DFT results

Calculations on Ti_V in V4W5 (I4/mmm) (dopant: Ti, 8.33%) with HSE06 (remark: doubtful) yield a density of states within about 0.4 eV of the Fermi level of 0.674 states/eV per atom.